Computed values

formula	case	theory	remark	Huang–Rhys factor in charge state +2, starting from the geometry of charge state +1	accepting-mode phonon energy ħΩ for charge state +2, along the +2/+1 configuration coordinate [meV]	accepting-mode phonon energy ħΩ for charge state +1, along the +2/+1 configuration coordinate [meV]	full width at half maximum of the emission band at 0 K for hole capture at charge +1 [eV]
α-quartz silica	complex of a H interstitial defect and a F substitutional on O (H_i–F_O), net spin 0 μB at charge +2 and 1 μB at charge +1, in a metastable form at charge +1	HISS	one charge is never the lowest (negative U); the pair isn't bound at some charges; one vibration describes it poorly; such values missed their lab check	86	33	18	0.55